2×1-reconstructed Si(100) slab with both atoms of every dimer singly F-terminated, surface Si atom (bonded to F and 2 Si, and to F of the adsorbate; 1.5 Å below the adsorbate-free surface's top heavy atom) beside reacted ClF3 (split into Cl (on Si) and 3 × F (on Si)), adsorption density 0.85 nm⁻² by r²SCAN+rVV10 (remark: other products may be lower) => d(Si–F) 1.60 Å, d(Si–Si) 2.34 Å, Si–F bond length to the adsorbate 1.58 Å